Calculated properties

thermal ALD of Cu on Cu(111) from [Cu(iPr-amd)]2, then B2H6, doses: 10 Pa for 2 s then 100 Pa for 10 s, with 5 s purges, iPr-amd: N,N'-diisopropylacetamidinate by a mean-field microkinetic model on r²SCAN+rVV10//rev-vdW-DF2 (worse than guessing on published processes) (remark: this model missed its lab check; the precursor already loosens a ligand as it lands; the model has no sink for the precursor's carbon, so any that stays limits growth; unlimited, CVD-like growth from an endless supply of gas, with solid B favoured) => net growth per cycle of copper at a deposition temperature of 200 °C 5900 atoms/nm², net growth per cycle of copper at a deposition temperature of 300 °C 110000 atoms/nm², net growth per cycle of copper at a deposition temperature of 400 °C 200000 atoms/nm²